DFT results

Si at an W site in a-W39Si23N38, avg. over sites by r2SCAN meta-GGA (remark: not checked against measurements; a learned potential made the glass; only 2 sites gave a value; sites were chosen for an easy hop of the host's atom) => impurity–vacancy binding energy with a neighboring V_W (positive values mean attraction) 0.13 eV, Ea(vacancy hop) − Ea(W self-hop), from barrier difference minus vacancy binding -0.67 eV